DFT results

Calculations on hexagonal Sr$_3$Ni$_7$Si$_4$ [P6$_3$/mmc] with r2SCAN+rVV10 yield a magnetic moment of 0.00 μB per atom. With r2SCAN meta-GGA, we obtain for orthorhombic BiSBr (bismuth thiobromide) [Pnma] an electron density-of-states effective mass of 1.73 m₀, a smallest principal electron effective mass from r2SCAN of 0.30 m₀, a m*$_e$ along the heaviest axis of 1.71 m₀, an energy separation to the next conduction band at the CBM of 0.18 eV, a hole density-of-states effective mass of 2.41 m₀ and a hole effective mass in the lightest direction of 1.72 m₀.